{"formula": "Ag2CuAl2 (001)", "sg": "C2/m, #12", "case": "13.9 Å film", "xc": "DFT (PBE)", "mean NN distance [Å]": 2.695, "film thickness (nucleus to nucleus) [Å]": 12.41, "shortest interatomic distance [Å]": 2.646}
{"formula": "Si2CGe", "sg": "P3m1, #156", "case": "neutral point defect V_Si (4-fold site), 36-atom cell, from the pure elements", "xc": "revTPSS", "remark": "doubtful: it includes the strain energy of another functional's geometry", "E_form [eV]": -1.0}
{"formula": "NaTh3", "sg": "Pm-3m", "xc": "DFT-LDA", "remark": "doubtful: it includes the strain energy of another functional's geometry", "formation energy per atom [eV atom⁻¹]": 0.4}
{"formula": "SrTe", "case": "(001) thin film, about 13 Å thick, with Sn for the outermost Sr", "xc": "PW91", "EA [eV]": 3.8}
{"formula": "MgZnSe2 (11-20)", "sg": "R3m, #160", "case": "4.1 Å film", "xc": "DFT (PBE)", "surface energy γ [J m⁻²]": 0.3}
{"formula": "BiTaTe4 (100)", "sg": "Pmn21, #31", "case": "5.8 Å film", "xc": "DFT (PBEsol)", "surface energy γ [J m⁻²]": 0.4}
{"formula": "Bi2Sb2Se3Te3", "case": "point defect Br_Te (site 2 of 3) in a sheet, 1 in 6", "xc": "DFT (PBE)", "remark": "doubtful", "total magnetic moment per cell [μB]": 0.330, "maximum spin magnetic moment on a single atom [μB]": 0.069}
{"formula": "TiS2", "sg": "P-3m1, #164", "case": "2D slab, 3 layers", "xc": "PBE+D3(BJ)", "cleavage energy Ecl [J m⁻²]": 0.6}
{"formula": "WSi3C4", "sg": "P3m1", "xc": "DFT (PBE)", "K0 [GPa]": 220}
{"formula": "HfGeZrTiO8", "sg": "I-4, #82", "xc": "SevenNet-0+D3(BJ) (machine-learned potential)", "isotropic shear modulus μ (Hill approximation) [GPa]": 54.52, "modulus of elasticity (Hill average) [GPa]": 150.6, "C11 [GPa]": 353.1, "C12 [GPa]": 176.7, "C13 [GPa]": 133.2, "C33 [GPa]": 317.7}
{"formula": "NiSi", "case": "(001) thin film, about 14 Å thick", "xc": "DFT-LDA", "work function [eV]": 4.5}
{"formula": "theta-TaN (11-20)", "case": "5.9 Å film", "experimental value": "TaN (phase not stated): work function = 4.3 eV (film, approximate, gate metal)", "xc": "DFT (PBEsol)", "work function [eV]": 4.4}
{"formula": "TiNb2MoSi8", "sg": "C222, #21", "case": "neutral point defect V_Si (next to 1 Mo, 2 Nb, 9 Si and 2 Ti), 24-atom cell, from the pure elements", "xc": "DFT (PBEsol)", "E_form [eV]": 2.0}
{"formula": "half-Heusler TiNiSi (110)", "case": "5.9 Å film", "xc": "DFT (PBE)", "remark": "doubtful: it includes the strain energy of another functional's geometry", "surface energy γ [J m⁻²]": 2.4}
{"formula": "TiMoSi2 (010)", "sg": "P21/m, #11", "case": "4.0 Å film", "xc": "SevenNet-0 (machine-learned potential)", "surface energy γ [J m⁻²]": 1.6}
{"formula": "Ta2O5", "sg": "Cmmm", "case": "(010) surface, 19.5 Å film", "xc": "DFT (PBEsol)", "ionization potential [eV]": 5.6}